DFT results

Crystal	Method	Remark	Result
amorphous Ta2O5-HfO2 (47.1 mol% Ta2O5, balance HfO2)	r²SCAN+rVV10	a learned potential made the glass	Born effective charge averaged over Hf atoms 5.22 e; Born effective charge averaged over O atoms -2.42 e; Born effective charge averaged over Ta atoms 5.85 e
amorphous Si0.85Al0.15O1.925	r²SCAN+rVV10	a learned potential made the glass	Born effective charge averaged over Al atoms 2.63 e; Born effective charge averaged over O atoms -1.62 e; Born effective charge averaged over Si atoms 3.19 e
amorphous Al51Mg49 oxide	r²SCAN+rVV10	a learned potential made the glass	Born effective charge averaged over Al atoms 2.59 e; Born effective charge averaged over Mg atoms 1.99 e; Born effective charge averaged over O atoms -1.83 e
amorphous Ge22In14S58Se6	r²SCAN+rVV10	a learned potential made the glass	Born effective charge averaged over Ge atoms 2.67 e; Born effective charge averaged over In atoms 2.94 e; Born effective charge averaged over S atoms -1.61 e; Born effective charge averaged over Se atoms -1.35 e
amorphous As17Ge19S33Se31	r²SCAN+rVV10	a learned potential made the glass	Born effective charge averaged over As atoms 1.63 e; Born effective charge averaged over Ge atoms 2.52 e; Born effective charge averaged over S atoms -1.33 e; Born effective charge averaged over Se atoms -1.00 e
amorphous Si63Al37 oxynitride with 37% N	r²SCAN+rVV10	a learned potential made the glass	Born effective charge averaged over Al atoms 2.81 e; Born effective charge averaged over N atoms -2.21 e; Born effective charge averaged over O atoms -1.87 e; Born effective charge averaged over Si atoms 3.21 e
amorphous Al75Mg19La6 oxide	r²SCAN+rVV10	a learned potential made the glass	Born effective charge averaged over Al atoms 2.69 e; Born effective charge averaged over La atoms 3.86 e; Born effective charge averaged over Mg atoms 2.03 e; Born effective charge averaged over O atoms -1.89 e
amorphous In0.59Sn0.31Zn0.1O1.605	r²SCAN+rVV10	a learned potential made the glass	Born effective charge averaged over In atoms 3.29 e; Born effective charge averaged over O atoms -2.12 e; Born effective charge averaged over Sn atoms 4.01 e; Born effective charge averaged over Zn atoms 2.17 e